At the r2SCAN+D3(BJ)+SOC level, Zn2Si2P3Sb [C2, monoclinic] shows an average electron effective mass of 0.30 m_0.

At the r2SCAN meta-GGA level, Mg2Hg2Zn3CuS8 [Pm, monoclinic] (using the Mg2Hg2Zn3CdS8 cell parameters) shows a mean density of states in a window of roughly ±0.4 eV centred on E_F of 0.317 states/eV per atom.

According to MACE-MPA-0 (machine-learned potential), V4Mn [I4/m, tetragonal] has a bulk elastic modulus of 207 GPa.

According to rigid-ion Morse (force field), Sc2Ti2O7 [Fd-3m, cubic] has a bulk elastic modulus of 184 GPa.

At the PET-OMat-S (machine-learned potential) level, BaS [P63/mmc, hexagonal] (under +4.5% shear between [0001] and [11-20]) shows an E_strain of 4.543 meV/atom and a stress in shear of 0.984 GPa.

At the BEEF-vdW level, MoCrPt6 [P4/mmm, tetragonal] (ε_biax = +3% in the (100) plane) shows a mean density of states in a window of roughly ±0.2 eV centred on E_F of 0.859 states/eV per atom, a spin polarization P close to the Fermi level of 43.59 % and a maximum site-projected spin moment of 3.282 μ_B.

According to optB88-vdW, CsFe2P2 [I4/mmm, tetragonal] (using the CsFe2As2 cell parameters) has a mean density of states in a window of roughly ±0.2 eV centred on E_F of 1.024 states/eV per atom.

At the DFT (PBEsol) level, Sc5Fe4Ga [P4/mmm, tetragonal] shows a spin polarization P close to the Fermi level of -51.90 % and a maximum site-projected spin moment of 1.328 μ_B.

At the PET-OMAD-S (machine-learned potential) level, Zr2O [P-3m1] shows a stiffness matrix element C44 of 82.64 GPa, a ν_VRH of 0.284, a polycrystalline P-wave velocity of 6.154 km s⁻¹, a polycrystalline shear wave velocity of 3.377 km s⁻¹ and a θ_D from elastic constants of 449.0 K.

At the r2SCAN+D3(BJ) level, ZrTe2 [R-3m, rhombohedral] shows a cell length a of 3.986 Å, a unit-cell edge length c of 20.91 Å, a theoretical density of 6.000 g/cm³, an average distance from each atom to its closest neighbor of 2.904 Å and a minimum nearest-neighbour distance for Zr of 2.904 Å. Measurements on ZrTe2 (P-3m1) find a density of 6.38 g/cm³.

According to optB86b-vdW, UCoAl [P-62m, hexagonal] has a mean density of states in a window of roughly ±0.2 eV centred on E_F of 1.435 states/eV per atom, a spin polarization P close to the Fermi level of 48.06 % and a maximum site-projected spin moment of 1.073 μ_B.

According to r2SCAN meta-GGA, rhombohedral BaBiO3 (under +2.4% shear between [0001] and [11-20]) has a stress in shear of 0.790 GPa.

At the DFT (PBEsol) level, Co2FeNiS6 [R3, rhombohedral] (uniaxially strained by +0.75% along [0001]) shows an average lateral strain of -0.236 %.

According to PET-OMat-S (machine-learned potential), HfPt2SSe5 [P3m1] (remark: doubtful: it includes the strain energy of another functional's geometry) has a formation energy per atom of -0.69 eV/atom.

At the PBE0@PBE level, NaBa2O6Br [Fm-3m, cubic] shows a calculated E_gap of 3.42 eV.

At the DFT (PBEsol) level, Co2PdGeSi2 [P4/mmm] (at 3 GPa) shows a mean density of states in a window of roughly ±0.2 eV centred on E_F of 0.654 states/eV per atom, a spin polarization P close to the Fermi level of -35.32 % and a maximum site-projected spin moment of 0.486 μ_B.